The reaction AlEt3 → AlEt2* + Et* (AlEt3 = triethylaluminium) on bare tungsten(110) (1.13 nm² supercell) was studied in rev-vdW-DF2//r2SCAN+rVV10 (remark: r2SCAN+rVV10 missed its lab check on barriers; a lower path may exist; the saddle may be that of another motion), where its ETS relative to the separated reactants equals -2.26 eV and its largest on-path barrier, referenced to a local minimum along the path equals 0.12 eV.
The reaction Si-O + HF → Si-F + H-O of one molecule with one Si-O bond in phosphosilicate glass with one P to eight Si (modelled as Si32P4O74) (at one 1.62 Å bond picked for a low transition state, with the attacked Si bonded to 4 O, and the leaving O to 2 Si at an angle of 132° to the bond) was studied in r2SCAN on r2SCAN+rVV10 geometries (remark: barely checked against measurements; the glass is a bond-switching model; probably about 0.2 eV too low, to judge by coupled cluster on molecules), where its transition state energy ETS (referenced to the free gas and pristine glass) equals 0.59 eV and its E_act with respect to the molecule's most favorable state next to the bond equals 1.09 eV.
The reaction O-H* + MoF6 → O-MoF5* + HF at a full inhibitor layer of butylphosphonic acid (bound by BuPO3H2 + OH* → PC4H10O3* + H2O; 3.4 per nm²), less one molecule per cell, on amorphous SiO2 with 4.1 OH/nm² (1.45 nm² supercell) was studied in r2SCAN+rVV10 (remark: not checked against measurements; an unconfirmed saddle; one patch of a glass that a learned potential made; the slab has a lower form), where its ETS relative to the separated reactants equals 0.32 eV and its Ea from the adsorbed state equals 1.41 eV.
The reaction O-H* + Ru(EtCp)2 → O-Ru(EtCp)* + EtCpH (Ru(EtCp)2 = bis(ethylcyclopentadienyl)ruthenium) at a full inhibitor layer of acetylacetone (enol) (bound by Hacac + OH* → C5H7O2* + H2O; 2.0 per nm²) on amorphous TiO2 with 4.1 OH/nm² (1.46 nm² supercell) was studied in HSE06-D3(BJ)//r2SCAN+rVV10 (remark: not checked against measurements; from a constrained structure, not a true saddle; one patch of a glass that a learned potential made), where its ETS relative to the separated reactants equals 2.07 eV, its Ea from the adsorbed state equals 3.35 eV and its shift of the transition-state energy by the inhibitor, inhibited less uninhibited surface, each at its best site equals 1.73 eV.
The reaction Hf(OtBu)4 → C16H35HfO4* + H* (by C-H scission; Hf(OtBu)4 = tetrakis(tert-butoxo)hafnium) at a full inhibitor layer of 3-hexyne (bound by hexyne → C6H9* + ½ H2; 2.7 per nm²) on bare copper(111) (1.48 nm² supercell) was studied in r2SCAN+rVV10 (remark: not checked against measurements; the inhibitors move aside, over an unknown barrier), where its ETS relative to the separated reactants equals 1.53 eV, its Ea from the adsorbed state equals 2.58 eV, its shift of the transition-state energy by the inhibitor, inhibited less uninhibited surface, each at its best site equals 1.87 eV and its reaction energy from the separated reactants to the adsorbed products equals 0.57 eV.
Within optB88-vdW//r2SCAN+rVV10, the reaction [C5H9O2]* + HfCp(NMe2)3 → NMe2* + [C5H9O2]Hf(C5H5)(NMe2)2* (HfCp(NMe2)3 = (cyclopentadienyl)tris(dimethylamido)hafnium) at a full inhibitor layer of pivalic acid (bound by tBuCOOH + OH* → C5H9O2* + H2O; 3.3 per nm²), less one molecule per cell, on amorphous HfO2 with 6.7 OH/nm² (1.19 nm² supercell) (remark: not checked against measurements; an unconfirmed saddle; one patch of a glass that a learned potential made) is found to have an ETS relative to the separated reactants of 0.59 eV and an Ea from the adsorbed state of 2.00 eV.
The reaction [C5HF6O2]* + MoCl5 → Cl* + [C5HF6O2]MoCl4* at a full inhibitor layer of hexafluoroacetylacetone (enol) (bound by Hhfac + OH* → C5HO2F6* + H2O; 2.7 per nm²) on amorphous Al2O3 with 7.2 OH/nm² (1.11 nm² supercell) was studied in r2SCAN+rVV10 (remark: not checked against measurements; from a constrained structure, not a true saddle; one patch of a glass that a learned potential made; the slab has a lower form), where its ETS relative to the separated reactants equals 3.03 eV and its Ea from the adsorbed state equals 3.52 eV.
Within rev-vdW-DF2//r2SCAN+rVV10, the reaction MoOCl4 → MoCl4* + O* at a full inhibitor layer of butanal (bound by butanal → C4H7O* + ½ H2; 5.9 per nm²) on bare molybdenum(110) (1.54 nm² supercell) (remark: not checked against measurements; an unconfirmed saddle; its electronic state is in doubt) is found to have an ETS relative to the separated reactants of 0.63 eV and a shift of the transition-state energy by the inhibitor, inhibited less uninhibited surface, each at its best site of 6.29 eV.
The reaction [C2H2N3]* + Hf(NMe2)4 → NMe2* + [C2H2N3]Hf(NMe2)3 (Hf(NMe2)4 = tetrakis(dimethylamido)hafnium) at a full inhibitor layer of 1,2,4-triazole (bound by triazole + NH2* → C2H2N3* + NH3; 3.4 per nm²), less one molecule per cell, on amorphous Si3N4 with 4.3×10¹⁴ cm⁻² NH2 and 4.3×10¹⁴ cm⁻² NH (1.16 nm² supercell) was studied in r2SCAN+rVV10 (remark: not checked against measurements; its edge-sharing tetrahedra may be unusually reactive; one patch of a glass that a learned potential made; the slab has a lower form), where its ETS relative to the separated reactants equals 0.61 eV, its Ea from the adsorbed state equals 1.97 eV, its reaction energy from the separated reactants to the adsorbed products equals -1.60 eV and its overall reaction energy, separated reactants to separated products equals -0.81 eV.
The reaction Ru(EtCp)2 → Ru(EtCp)* + EtCp* (Ru(EtCp)2 = bis(ethylcyclopentadienyl)ruthenium) on bare ruthenium(0001) (1.01 nm² supercell) was studied in rev-vdW-DF2//r2SCAN+rVV10 (remark: r2SCAN+rVV10 missed its lab check on barriers; a higher saddle may lie on the way; a structure isn't fully relaxed), where its ETS relative to the separated reactants equals -0.58 eV.
The reaction Ru(tmm)(CO)3 → Ru(tmm)(CO)2* + CO* (Ru(tmm)(CO)3 = tricarbonyl(trimethylenemethane)ruthenium) at a full inhibitor layer of benzenethiol (bound by PhSH → C6H5S* + ½ H2; 2.8 per nm²) on clean TiN(100) (1.78 nm² supercell) was studied in rev-vdW-DF2//r2SCAN+rVV10 (remark: not checked against measurements; a higher saddle may lie on the way; from a constrained structure, not a true saddle; other bonds change too), where its ETS relative to the separated reactants equals 0.77 eV and its shift of the transition-state energy by the inhibitor, inhibited less uninhibited surface, each at its best site equals 1.07 eV.
The reaction Hf(NMe2)4 → Hf(NMe2)3* + NMe2* (Hf(NMe2)4 = tetrakis(dimethylamido)hafnium) at a full inhibitor layer of aniline (bound by aniline + OH* → C6H6N* + H2O; 4.2 per nm²) on model native oxide of Cu: Cu2O(100), bridging OH coverage 5.6 per nm² (1.43 nm² supercell) was studied in r2SCAN+rVV10 (remark: not checked against measurements; from a constrained structure, not a true saddle), where its ETS relative to the separated reactants equals 4.22 eV and its Ea from the adsorbed state equals 4.97 eV.